Compound	Space group	System	Theory	Result
triclinic InAlSe2	P-1	(100)-oriented surface, 4.9 Å thick film	PBEsol	ionisation energy 5.14 eV
tetragonal Hf4CuZn3	P4/mmm	(110)-oriented surface, 9.1 Å thick film	r2SCAN+D3(BJ)	surface energy per unit area 2.23 J m⁻²